Q: What does optB88-vdW//rev-vdW-DF2 give for the decomposition of surface-bound MoOF4 to surface-bound MoOF3 and F on Mo(110) with 10.7 coadsorbed O atoms per nm² (slab area 1.12 × 10⁻¹⁴ cm² per cell) (remark: the same calculation in rev-vdW-DF2 missed its lab check on clean surfaces' barriers; the layer rearranges into a higher form than its reference, and a lower one may exist; the layer has a lower arrangement that the search missed)?
A: The ETS − E(separately adsorbed products) is 1.14 eV.

Q: What does optB88-vdW//rev-vdW-DF2 give for the reaction CHC* → C2* + H* on Si-terminated NbSi2(10-12) precovered with 11.7 Si per nm² (1.53 nm² cell) (remark: the same calculation in rev-vdW-DF2 missed its lab check on clean surfaces' barriers; the surface itself rearranges; the layer rearranges into a lower form than its reference; the layer has a lower arrangement that the search missed; the barrier may be too high, as the path starts above the reactants' lowest state; a lower path, on which other bonds change too, may exist)?
A: The ETS − E(separately adsorbed products) is 1.58 eV.